Simulation summary

crystal	symmetry	functional	remark	highest optical phonon frequency at Γ [cm^-1]
Ti3TaSi4	Pmmm	PET-OMat-S (machine-learned potential)	without LO-TO splitting	381